DFT results

Cu3(PO4)2 (space group P-3m1); r2SCAN; effective density of states at the valence band edge at 300 K: 6.9e+19 cm⁻³; energy separation to the next valence band of the same spin: 0.31 eV; energy distance to the opposite-spin VBM: 0.27 eV
AgInGa6 (space group Pmm2); r2SCAN; shear modulus: 17.8 GPa; Young's modulus E: 48.8 GPa; Poisson coefficient: 0.37; mass density: 6.98 g/cm3; bulk modulus B: 59.9 GPa; elastic anisotropy (universal index): 0.43
CrF3 (space group Fd-3m); r²SCAN+U; total magnetic moment per atom: 0.00 μ_B/atom
BaSr3Ni (space group Pm-3m); r2SCAN; Curie temp.: 102 K; magnetic transition temperature from mean-field theory (MFT): 121 K; asymptotic Curie temperature: 121 K; total magnon bandwidth W_mag: 211 meV
RbPbCuCl6 (space group C2); r²SCAN+rVV10; total magnetic moment per atom: 0.00 μ_B/atom
C19H18N2O (space group Cc); r²SCAN+rVV10; energy above the convex hull: 162 meV/atom; cohesive energy: 5.10 eV per atom; mass density: 1.36 g/cm3
AcCuTeO6 (space group P312); HSE06; theoretical band gap E_g: 2.86 eV
Sr2GaSnS5 (space group Cmc21); r2SCAN; K_0: 47 GPa
La2IrO5 (space group I4/m); r2SCAN; total magnetic moment per atom: 0.00 μ_B/atom
TiPdAuGa (space group F-43m); r2SCAN; density of states at the Fermi level: 0.52 per eV per atom
Y6Ge2PSe3 (space group C2/m); r2SCAN; minimum Y–Ge interatomic distance: 2.82 Å; minimum Y–P interatomic distance: 2.83 Å; minimum Y–Se interatomic distance: 2.96 Å
Zr4TaZn3 (space group P4/mmm); r2SCAN; Zr 4d PDOS at E_F (states/eV/Zr atom): 0.77; Ta 5d PDOS at E_F (states/eV/Ta atom): 1.15; Zn 3d PDOS at E_F (states/eV/Zn atom): 0.011